CF2 adsorbed on bare wurtzite ZnO(10-10), coverage 0.75 per nm², intact
functional: r2SCAN+rVV10
remark: a bond of the surface opens
d_min(C_ads-Zn_surf): 1.98 Å
d_min(C_ads-O_surf): 1.39 Å
largest Δr(C–F) upon adsorption: 0.068 Å

CH2CO* on Zn-precovered Ir(111), 15.5 Zn nm⁻², 1.03 nm² of surface per periodic cell
functional: rev-vdW-DF2
d_min(C–Zn), adsorbate C to surface Zn: 2.06 Å
d_min(O–Zn), adsorbate O to surface Zn: 1.97 Å
largest C-H bond length inside the adsorbate: 1.10 Å
C–C bond length in the adsorbate: 1.40 Å
d_C–O of the adsorbed species: 1.30 Å